Computed values

We ran DFT (r2SCAN) on OsGe2 [C2/m] and found that its elastic tensor component C$_{46}$ is 21.4 GPa. We ran DFT (r2SCAN) on the scandium titanium aluminum carbide Sc$_{2}$TiAlC [P4/mmm] and found that its elastic tensor component C$_{11}$ is 266 GPa, its elastic tensor component C$_{12}$ is 32.3 GPa, its elastic tensor component C$_{13}$ is 51.7 GPa, its elastic tensor component C$_{33}$ is 288 GPa, its elastic tensor component C$_{44}$ is 98.8 GPa and its elastic tensor component C$_{66}$ is 79.6 GPa. We ran DFT (r2SCAN) on the lutetium rhodium carbide LuRh$_{3}$C [Pm$\bar{3}$m] and found that its elastic tensor component C$_{11}$ is 351 GPa, its elastic tensor component C$_{12}$ is 161 GPa and its elastic tensor component C$_{44}$ is 87.6 GPa. We ran DFT (r2SCAN) on Y$_{2}$PtGa$_{3}$ intermetallic [Cm] and found that its elastic tensor component C$_{44}$ is 59.4 GPa, its elastic tensor component C$_{55}$ is 50.9 GPa, its elastic tensor component C$_{66}$ is 63.1 GPa, its elastic tensor component C$_{15}$ is 0.7 GPa, its elastic tensor component C$_{25}$ is 16.4 GPa and its elastic tensor component C$_{35}$ is 6.3 GPa.